1. diamond cubic Si in Fd-3m, Zn on Si's site next to interstitial Co, charge 0, spin 1/2, about Cs symmetry: r2SCAN on HSE06 geometries (remark: the ground state is unsure; may be spin-contaminated) integrated spin density summed over all Co sites 1.47 electrons, integrated spin density summed over all Si sites -0.46 electrons, integrated spin density summed over all Zn sites -0.01 electrons
2. cubic O₃Y₂ in Ia3̄, substitutional Co impurity at the Y site (CoY), defect charge -2, spin quantum number 1, Y lattice site coordinated to 6 O, ⟨d⟩ = 2.28 Å, point symmetry approx. C1: HSE06 integrated spin density summed over all Co sites 2.13 electrons, integrated spin density summed over all O sites -0.02 electrons, integrated spin density summed over all Y sites -0.11 electrons
3. tetragonal rutile O₂Sn, substitutional Co impurity at the Sn site (CoSn), charge 0, spin 1/2, about D2h symmetry: HSE06 integrated spin density summed over all Co sites 1.17 electrons, integrated spin density summed over all O sites -0.17 electrons, integrated spin density summed over all Sn sites 0.00 electrons